DFT results

| Compound | Symmetry | Functional | Result |
|---|---|---|---|
| CaCrTeO6 | P-31c | r2SCAN shifted to the HSE06 gap | index of refraction at 589 nm for light polarized perpendicular to the c-axis 2.10; nc(589 nm) 1.93 |
| SnS (tin monosulfide) | R3m | r2SCAN+rVV10 | number of 5s electrons per tin atom in filled states 1.9; occupied Sn 5s band centre relative to the VBM -6.15 eV; number of 5p electrons per tin atom in filled states 1.7; number of 3p electrons per sulfur atom in filled states 4.6; occupied S 3p band centre relative to the VBM -3.92 eV |
| K2BiInBr6 | R3 | r2SCAN+SOC | r2SCAN-calculated gap including spin-orbit effects 0.89 eV |
| Sr2Mg3Zn4 | Cmce | DFT (r2SCAN) | absorption cross section per particle volume (C_abs/V) for a small sphere immersed in water, 400 to 700 nm 22 μm²/μm³; absorption cross section per particle volume (C_abs/V) for a small sphere immersed in water, 700 to 1350 nm 3.4 μm²/μm³ |